(100)-oriented CuZnAl₄ surface [I422, no. 97], 9.3 Å thick film by PBE → mean density of states in a window of roughly ±0.2 eV centred on EF 0.403 states/eV per atom
(112̄0)-oriented WC-type NbN surface [P6̄m2, no. 187], 10.3 Å thick film by r2SCAN+SOC → mean density of states in a window of roughly ±0.2 eV centred on EF 0.443 states/eV per atom
Ni3Sn [P63/mmc] by PBEsol (remark: doubtful) → mean density of states in a window of roughly ±0.2 eV centred on EF 0.584 states/eV per atom
(100)-oriented WP₂ surface [C2/m, no. 12], 14.8 Å thick film by PBEsol → mean density of states in a window of roughly ±0.2 eV centred on EF 0.418 states/eV per atom